Calculated properties

According to PBE0-D3(BJ)//ωB97X-D3(BJ), the gas-phase ligand exchange Rh(hfac)(CO)2 + AlH(CH3)2 → RhH(CO)2 + Al(hfac)(CH3)2 (hfac: hexafluoroacetylacetonate) (remark: not checked against measurements) has an enthalpy change of the reaction at 298 K of -90.3 kJ/mol.
At the PBE0-D3(BJ)//ωB97X-D3(BJ) level, the gas-phase conversion of ReCl$_{5}$ to Re(CH$_{3}$O)Cl$_{4}$ via protonolysis by CH$_{3}$OH with release of HCl (remark: the same calculation in ωB97M-V missed its lab check on transition metals' reaction enthalpies; strong spin-orbit coupling is left out) shows an enthalpy change of the reaction at 298 K of -22.0 kJ/mol.